Simulation summary

According to r²SCAN+rVV10//rev-vdW-DF2, SiCl adspecies on the Si-terminated (011) surface of PtSi (cell axes b < a < c) (remark: the same calculation in rev-vdW-DF2 missed its lab check; some starts fell apart, so it may be short-lived) has a formation energy referenced to gas-phase SiH4, HCl and H2 of -1.21 eV.
According to HSE06, a substitutional chlorine impurity (Cl_O) in low-density (4.75 g cm⁻³) amorphous InGaZnO4 (O site, original bond lengths 2.06 Å (Zn), 2.07 Å (In), 2.09 Å (In), Fermi energy at the CBM, relative to ½Cl2 and ½O2) (remark: a learned potential made the glass; not checked against measurements; one site in one model; the ion has left its site, so it's more like an interstitial near a neutral vacancy) has a formation energy in charge state -1 of 0.81 eV.
At the RPBE//rev-vdW-DF2 level, Rh(cyclo[C(CHCH3)CHCHCHCH])(cod) adsorbed on Rh(111) (cod: 1,5-cyclooctadiene) (remark: the same calculation in rev-vdW-DF2 missed its lab check; some starts fell apart, so it may be short-lived) shows a formation energy relative to Rh(s), CH4(g) and H2(g) of 17.54 eV.
At the r²SCAN+rVV10//rev-vdW-DF2 level, Si2 on Si-terminated tetragonal MoSi2(112) (remark: the same calculation in rev-vdW-DF2 missed its lab check; the surface itself rearranges) shows a formation energy referenced to gas-phase SiH4 and H2 of -0.23 eV.
At the RPBE//rev-vdW-DF2 level, adsorbed cyclo[C(CH(CH3)2)CH(O)CHC(CH3)CHCH] on the Ru(0001) surface (remark: the same calculation in rev-vdW-DF2 missed its lab check) shows a formation energy referenced to gas-phase CH4, H2O and H2 of 11.11 eV.
At the optB88-vdW//rev-vdW-DF2 level, adsorbed BBB on Mo(321) (remark: the same calculation in rev-vdW-DF2 missed its lab check) shows a formation energy referenced to gas-phase BH3 and H2 of -4.28 eV.
According to HSE06, interstitial O in a non-crystalline In-Ga-Zn mixed oxide (In:Ga:Zn = 3:1:1 by moles of metal) (at a site where it rests at charge 0 as a peroxide ion, with O bonded to Zn at 2.00 Å, In at 2.19 Å, In at 2.21 Å, and O bonded to In at 2.33 Å, In at 2.42 Å, Zn at 2.50 Å, In at 2.55 Å, Fermi level at the conduction band minimum, against ½O2) (remark: a learned potential made the glass; not checked against measurements, and a related check on crystals missed; a single hole may be bound too weakly; one site in one model) has a formation energy in charge state -1 of 0.46 eV.
According to optB88-vdW//rev-vdW-DF2, adsorbed CH2CHC on Al-terminated Al3Ta(110) (remark: the same calculation in rev-vdW-DF2 missed its lab check) has a formation energy referenced to gas-phase CH4 and H2 of 3.44 eV.
At the r²SCAN+rVV10//rev-vdW-DF2 level, Co(iPr-amd) adsorbed on Si-terminated CoSi2(111) (iPr-amd: N,N'-diisopropylacetamidinate) (remark: the same calculation in rev-vdW-DF2 missed its lab check) shows a formation energy taking Co(s), CH4(g), NH3(g) and H2(g) as the reference states of 5.67 eV.
According to optB88-vdW//rev-vdW-DF2, the adsorption system SiH2OC(CF3)(CHC(CF3)(O)) on iridium (111) (remark: the same calculation in rev-vdW-DF2 missed its lab check; a pose with a barely broken bond is lower; some starts fell apart, so it may be short-lived) has an E_form relative to H2O, CH4, SiH4, HF and H2 gases of 6.39 eV.
According to rev-vdW-DF2, Ni(CH2CHCH2) on Al/Ni-terminated NiAl(110) (remark: this method missed its lab check) has a formation energy relative to Ni(s), CH4(g) and H2(g) of 3.00 eV.
According to optB88-vdW//rev-vdW-DF2, Ti(CH3C(CH2)CH3)I3 adsorbed on Al-terminated γ-TiAl(110) (remark: the same calculation in rev-vdW-DF2 missed its lab check; some starts fell apart, so it may be short-lived) has a formation energy taking Ti(s), CH4(g), HI(g) and H2(g) as the reference states of -2.70 eV.